{"formula": "LaPtAl4Ge2", "sg": "R-3m", "xc": "DFT-r2SCAN", "enthalpy of formation [eV atom⁻¹]": -0.77}
{"formula": "monoclinic CsK2NpO4", "sg": "C2/m", "xc": "DFT-r2SCAN", "enthalpy of formation [eV atom⁻¹]": -2.42}
{"formula": "Cu4W3MoO16", "sg": "P1", "xc": "DFT-r2SCAN", "enthalpy of formation [eV atom⁻¹]": -1.76}
{"formula": "monoclinic RbKNa2I4", "sg": "P2/m", "xc": "r²SCAN+rVV10", "enthalpy of formation [eV atom⁻¹]": -1.57}
{"formula": "tetragonal CaPdAgAu", "sg": "I-4m2", "xc": "DFT-r2SCAN", "enthalpy of formation [eV atom⁻¹]": -0.49}
{"formula": "tetragonal BaLaPt2", "sg": "P4/mmm", "xc": "DFT-r2SCAN", "enthalpy of formation [eV atom⁻¹]": -1.03}
{"formula": "CaLa3Se4", "sg": "Pm-3m", "xc": "r²SCAN+rVV10", "enthalpy of formation [eV atom⁻¹]": -2.26}
{"formula": "monoclinic Na2MnHfS4", "sg": "P2/m", "xc": "DFT-r2SCAN", "enthalpy of formation [eV atom⁻¹]": -1.54}
{"formula": "Hf2RuGa2", "sg": "P4/mbm", "xc": "DFT-r2SCAN", "enthalpy of formation [eV atom⁻¹]": -0.62}
{"formula": "rhombohedral LaMg2CuAu4", "sg": "R-3m", "xc": "DFT-r2SCAN", "enthalpy of formation [eV atom⁻¹]": -0.56}
{"formula": "rhombohedral CsTl2AcI6", "sg": "R3", "xc": "r²SCAN+rVV10", "enthalpy of formation [eV atom⁻¹]": -1.32}
{"formula": "monoclinic Nd2Sm2NICl4", "sg": "C2/m", "xc": "r²SCAN+rVV10", "enthalpy of formation [eV atom⁻¹]": -2.10}
{"formula": "cubic PaCu4Ag", "sg": "F-43m", "xc": "DFT-r2SCAN", "enthalpy of formation [eV atom⁻¹]": -0.07}
{"formula": "orthorhombic GdNb2N4", "sg": "Cmcm", "xc": "DFT-r2SCAN", "enthalpy of formation [eV atom⁻¹]": -1.42}
{"formula": "tetragonal La2Sc2O", "sg": "P4/mmm", "xc": "DFT-r2SCAN", "enthalpy of formation [eV atom⁻¹]": -1.28}
{"formula": "monoclinic La12Co5S", "sg": "C2/m", "xc": "r²SCAN+rVV10", "enthalpy of formation [eV atom⁻¹]": -0.19}